Computed values

We ran r²SCAN+rVV10 on the etch step (*N)2SiF2 + H2S(g) → (*N)SiF2(SH) + *NH (H2S breaking the Si-N back bond; once the site has reacted with 1 HF; the site also has a dative bond to *NH2) on β-phase Si3N4 (0001) surface functionalized with NH2 at 6.0 groups/nm² and NH at 6.0 groups/nm² (in-plane cell area of 1.50 nm²) (remark: charges from the smooth valence density) and found that its Bader charge of the reacting N atom at the transition state is -2.09 e, its Bader charge of the reacting Si atom at the transition state is 3.10 e, its Bader charge of the reacting S atom at the transition state is -0.39 e and its Bader charge of the reacting H atom at the transition state is 0.27 e.